Compound; Space group; Functional; Remark; Compression modulus [GPa]
KGeO6I; P312; DFT-PBEsol; -; 59
ZrCo3B; Pm-3m; DFT (LDA); -; 247
Mo2NiAl3; R-3m; PET-OMat-S (machine-learned potential); -; 158
Zn6SnO8; Fm-3m; optPBE-vdW; -; 134
Na2Pd3; Immm; DFT (r2SCAN); -; 55
B6P2AsSb3; P3m1; SevenNet-l3i5 (machine-learned potential); -; 109
Sr2CdPbTe4; P2/m; PET-OMAD-S (machine-learned potential); -; 39
NbMo2; Cmcm; DFT-PBEsol; -; 247
HfNi3Zn4; I4/mmm; MACE-MPA-0 (machine-learned potential); -; 128
TaCu2; Fmmm; DFT-PBEsol; doubtful: it relaxed to a cell whose proportions differ from the given one's by over 8%; 184
LaScIn2N4; C2/m; PET-OMat-S+D3(BJ) (machine-learned potential); -; 135
Mn4Pd3Pt; P4/mmm; PET-OMat-S (machine-learned potential); not the ground state; 120
TiVRu2Si4; P4/mmm; PET-OMat-S (machine-learned potential); -; 181
CsInBr3; Imm2; DFT-PBEsol; -; 6
Cs2N3I; P4/mbm; DFT-PBEsol; -; 15
Zn2Mg2SeTe3; R3m; DFT-PBEsol; -; 45
InGa2Sb3; Cmc21; DFT-PBEsol; -; 48
Ba2H2O2ClBr; P3m1; SevenNet-0 (machine-learned potential); -; 24
In2SiGeO7; P2_1; MACE-MPA-0+D3(BJ) (machine-learned potential); -; 126
NbTiGe2; P2/m; PET-OMat-S (machine-learned potential); -; 129
CsNaZn2Sb2; P-3m1; hybrid DFT (HSE06); -; 26
SnGeSiO6; P312; hybrid DFT (HSE06); -; 252
NaBaLaBr6; P3; hybrid DFT (HSE06); -; 29
BaAg2TiF8; P2/m; DFT-PBEsol; -; 38
AlSbSiSe; P3m1; MACE-MPA-0+D3(BJ) (machine-learned potential); -; 24
Ba2NbSnO6; P4/mmm; DFT (r2SCAN); -; 102
V3MoS5Se3; P3m1; rVV10; -; 50
V2MoRu; P4/mmm; DFT (r2SCAN); -; 259
La2RuCuC; P4/mmm; DFT-PBEsol; -; 99
SmIr2Sn2; I4/mmm; MACE-MPA-0 (machine-learned potential); -; 121
Hf3FeCo2Pt6; C2/m; DFT-PBEsol; doubtful: it relaxed to a cell whose proportions differ from the given one's by over 8%; 237
ScGeS; P4/nmm; PET-MAD-S 1.6 (machine-learned potential); -; 99